Simulation summary

When the gas-phase ligand-exchange reaction MoO₂Cl₂ + Al(C₂H₅)₃ → MoO₂(C₂H₅)Cl + Al(C₂H₅)₂Cl is calculated with ωB97M-V//ωB97X-D3(BJ) (remark: not checked against measurements; DFT didn't confirm the whole path; part of the path wasn't followed, so the barrier may be higher), the transition-state enthalpy at 298 K (relative to the separated reactants, singlet path) is -39.1 kJ/mol.
When the gas-phase protolysis MoH2Cp2 + N2H4 → MoH(NH2NH)Cp2 + H2 is calculated with PW6B95-D3(BJ)//ωB97X-D3(BJ) (remark: the same calculation in ωB97M-V missed its lab check on activation energies; one step's saddle wasn't found in DFT), the transition-state enthalpy at 298 K (relative to the separated reactants, singlet path, step 1 of 2) is 254.3 kJ/mol.
When the gas-phase ligand exchange Rh(hfac)(CO)2 + AlH3 → RhH(CO)2 + AlH2(hfac) (hfac: hexafluoroacetylacetonate) is calculated with ωB97M-V//ωB97X-D3(BJ) (remark: not checked against measurements), the transition-state enthalpy at 298 K (relative to the separated reactants, singlet path, step 2 of 2) is -120.0 kJ/mol.
We ran PBE0-D3(BJ)//ωB97X-D3(BJ) on the gas-phase ligand-exchange reaction TiI₄ + Al(C₂H₅)₃ → Ti(C₂H₅)I₃ + Al(C₂H₅)₂I (remark: not checked against measurements) and found that its transition-state enthalpy at 298 K (relative to the separated reactants, singlet path, step 1 of 2) is -21.3 kJ/mol.
When the gas-phase ligand exchange Mo(CH2CHCH2)Cp(CO)2 + BH3 → MoHCp(CO)2 + BH2CH2CHCH2 is calculated with PW6B95-D3(BJ)//ωB97X-D3(BJ) (remark: not checked against measurements), the transition-state enthalpy at 298 K (relative to the separated reactants, singlet path, step 1 of 2) is 35.5 kJ/mol.
We ran r2SCAN-D4//ωB97X-D3(BJ) on the gas-phase ligand exchange WF6 + AlCl3 → WClF5 + AlCl2F (remark: not checked against measurements; a lower saddle may exist) and found that its transition-state enthalpy at 298 K (relative to the separated reactants, singlet path, step 1 of 2) is 3.8 kJ/mol.
We ran PW6B95-D3(BJ)//ωB97X-D3(BJ) on the addition reaction WO₂Cl₂ + NH₃ → W(NH₂O)(OH)Cl₂ in the gas phase (remark: not checked against measurements; DFT didn't confirm the whole path; part of the path wasn't followed, so the barrier may be higher; strong spin-orbit coupling is left out) and found that its transition-state enthalpy at 298 K (relative to the separated reactants, singlet path, step 2 of 2) is 380.5 kJ/mol.
When the gas-phase ligand exchange Ru(Me-amd)2(CO)2 + BH3 → RuH(Me-amd)(CO)2 + BH2N(C(CH3)(NCH3))(CH3) (Me-amd: N,N'-dimethylacetamidinate) is calculated with PW6B95-D3(BJ)//ωB97X-D3(BJ) (remark: not checked against measurements), the transition-state enthalpy at 298 K (relative to the separated reactants, singlet path, step 2 of 2) is -71.2 kJ/mol.